Within ωB97M-V//r2SCAN+rVV10, HfCl4 on α-cristobalite SiO2 (101) with 4.9 F per square nanometre (molecular adsorption, coverage 0.61 nm⁻²) (remark: not checked against measurements) is found to have an E_ad (negative values indicate attraction to the surface) of -0.47 eV.